| Crystal | Space group | Functional | Shear modulus [GPa] | Young's modulus [GPa] |
|---|---|---|---|---|
| In5LiSe8 | P4332 | r²SCAN+rVV10 | 20 | 55 |
| Cu2SiS3 | Imm2 | DFT (r2SCAN) | 38 | 101 |